[r²SCAN] Ca2AlTaO6 (P21/c): d_NN(Al–O) = 1.91 Å, d_NN(Ta–O) = 1.98 Å, d_NN(Ca–O) = 2.35 Å
[r²SCAN] Ga₄PdNiY₂ (Amm2): shortest Ga–Ga distance = 2.50 Å, d_NN(Ni–Ga) = 2.52 Å, d_NN(Pd–Ga) = 2.61 Å, d_NN(Y–Ni) = 2.87 Å, d_NN(Y–Pd) = 2.89 Å
[r²SCAN] Sr2AgGa (P21/m): d_NN(Ag–Ga) = 2.68 Å, d_NN(Sr–Ag) = 3.21 Å
[r²SCAN] CdTlKF₆ (P312): d_NN(Tl–F) = 2.18 Å, d_NN(Cd–F) = 2.24 Å, d_NN(K–F) = 2.67 Å
[r²SCAN] RuMgSr₂O₆ (R3̄): d_NN(Ru–O) = 1.91 Å, d_NN(Mg–O) = 2.03 Å, d_NN(Sr–O) = 2.61 Å
[r²SCAN] AlGa₄Mg₂ (I4/mmm): shortest Ga–Ga distance = 2.58 Å, d_NN(Ga–Al) = 2.69 Å, d_NN(Mg–Ga) = 2.87 Å
[r²SCAN] Au₂La₃N (Cmcm): d_NN(La–N) = 2.32 Å, d_NN(La–Au) = 3.14 Å
[r²SCAN] CeSrRb₂O₄ (P2/m): d_NN(Ce–O) = 2.20 Å, d_NN(Sr–O) = 2.52 Å, d_NN(Rb–O) = 2.86 Å